Calculated properties

With DFT-r2SCAN, we obtain for Ba2Pd5Si4 in Cmce, No. 64 a plasma frequency of 2.81 eV, a rms Fermi velocity of 4.05 ×10⁵ m/s, a resistivity times mean free path of 27.7 ×10⁻¹⁶ Ω m², a lowest plasma frequency of 2.36 eV, a highest plasma frequency of 3.32 eV and a resistivity times mean free path along best axis of 20.0 ×10⁻¹⁶ Ω m². With DFT-r2SCAN, we obtain for VCrCoGa in F-43m, No. 216 a plasma frequency of 2.86 eV, a rms Fermi velocity of 1.84 ×10⁵ m/s, a resistivity times mean free path of 13.2 ×10⁻¹⁶ Ω m² and a spin polarisation of current of -92 %. With DFT-r2SCAN, we obtain for SrZn3Ga2 in C2/m a plasma frequency of 4.35 eV, a rms Fermi velocity of 6.61 ×10⁵ m/s, a resistivity times mean free path of 18.3 ×10⁻¹⁶ Ω m², a lowest plasma frequency of 3.61 eV, a highest plasma frequency of 5.39 eV and a resistivity times mean free path along best axis of 12.7 ×10⁻¹⁶ Ω m². Calculations on MgGaF6 in Fm-3m, No. 225 with DFT-r2SCAN yield a plasma frequency of 1.52 eV, a rms Fermi velocity of 1.37 ×10⁵ m/s, a resistivity times mean free path of 30.2 ×10⁻¹⁶ Ω m² and a spin polarisation of current of -100 %.